{"compound": "LiInSeS", "space_group": "I2₁2₁2₁", "method": "SevenNet-l3i5 (machine-learned potential)", "volume [Å³ per atom]": 25.2}
{"compound": "TaCoPtZn", "space_group": "I-4m2", "method": "PET-OMat-S (machine-learned potential)", "volume [Å³ per atom]": 14.3}
{"compound": "Co₃Ag₂Sn", "space_group": "C2/m", "method": "r²SCAN", "volume [Å³ per atom]": 15.0}
{"compound": "ordered RbKSe₀.₅S₀.₅", "space_group": "Pmn2₁", "system": "biaxial ε_∥ = +0.5%, (010) plane", "method": "PET-OMat-S (machine-learned potential)", "volume [Å³ per atom]": 35.8}
{"compound": "NbPdS₂", "space_group": "P-6m2", "method": "HSE06", "volume [Å³ per atom]": 17.7}
{"compound": "Mg₆Ir₂Au", "space_group": "P-3m1", "method": "HSEsol", "volume [Å³ per atom]": 16.5}
{"compound": "Ti₂IrNi₃", "space_group": "R-3m", "method": "SOGGA11", "volume [Å³ per atom]": 13.9}
{"compound": "InGa2Ge", "space_group": "P4/mmm", "method": "r²SCAN", "volume [Å³ per atom]": 20.3}